| Crystal | Symmetry | Theory | Ionization energy [eV] |
|---|---|---|---|
| monoclinic Ru2OBr2Cl4(001) surface | C2/m | r2SCAN+rVV10 | 7.15 |